Within r2SCAN, of the electrons alone, at long wavelengths, Li2PO2N [Cmc21] is found to have a linear birefringence of 0.119 and a refraction index of 1.692. Within isotropic Eliashberg theory in r2SCAN, CdI2-type RhTe2 is found to have an isotropic Eliashberg T_c of 4.0 K. Experiment gives RhTe2 (C2, Pa-3) a superconducting temperature of 1.51 K.